## (010) V<sub>5</sub>Mo surface (C2/m, #12), t<sub>film</sub> = 8.5 Å
r²SCAN+rVV10 results
specific surface energy: 2.98 J m⁻²

## (10-10) Mg<sub>4</sub>AuZn<sub>3</sub> surface (R-3m, #166), t<sub>film</sub> = 5.3 Å
PET-MAD-S 1.6 (machine-learned potential) results
specific surface energy: 0.84 J m⁻²

## (001) Co<sub>4</sub>GaSe<sub>8</sub> surface (F-43m, #216), t<sub>film</sub> = 10.0 Å
r²SCAN+rVV10 results
specific surface energy: 0.49 J m⁻²

## (11-20) CsPo surface (P6<sub>3</sub>/mmc, #194), t<sub>film</sub> = 9.3 Å
r²SCAN results
specific surface energy: 0.24 J m⁻²

## (0001) Mg<sub>4</sub>Pt<sub>3</sub> surface (R-3m, #166), t<sub>film</sub> = 14.1 Å
GAM results
specific surface energy: 0.70 J m⁻²

## Sc3RuCo2Sn3 (P-62m), (10-10) surface, 6.4 Å film
HSE06 results
remark: doubtful: it includes the strain energy of another functional's geometry
specific surface energy: 1.52 J m⁻²

## (100) BeCdSn<sub>2</sub>As<sub>4</sub> surface (I-4, #82), t<sub>film</sub> = 14.5 Å
PBEsol results
specific surface energy: 0.75 J m⁻²

## (110) RuPdZnGa surface (F-43m, #216), t<sub>film</sub> = 8.5 Å
r²SCAN results
specific surface energy: 1.73 J m⁻²

## (11-20) Bi<sub>2</sub>AsS surface (R-3m, #166), t<sub>film</sub> = 4.0 Å
HSE12s+SOC results
remark: doubtful: it includes the strain energy of another functional's geometry
specific surface energy: 0.19 J m⁻²

## (001) Ru<sub>2</sub>Co<sub>3</sub> surface (Immm, #71), t<sub>film</sub> = 12.6 Å
r²SCAN results
specific surface energy: 3.00 J m⁻²

## stannite Cu2HgGeS4 (I-42m), (100) surface, 8.2 Å film
r²SCAN results
specific surface energy: 0.71 J m⁻²

## Al2Te3 (Cc), (010) surface, 6.3 Å film
PBEsol results
specific surface energy: 0.34 J m⁻²